PBE0@PBE predicts that a sheet of AlOF in Pmmn (3 layers) has an ionization energy of 9.65 eV.
DFT (PBE) predicts that tetragonal ordered Zn₀.₅Cd₀.₅O in P4/mmm (remark: doubtful) has an electronic DOS in a window of about ±0.4 eV centered on the Fermi energy of 0.042 states/eV per atom.